{"formula": "PdSnF6", "sg": "No. 148", "case": "at a temperature of 300 K", "xc": "r2SCAN", "median mean free path of heat carriers [nm]": 21, "median speed of heat-carrying phonons [km/s]": 2.7, "τ_median of heat-conducting phonons [ps]": 7.9}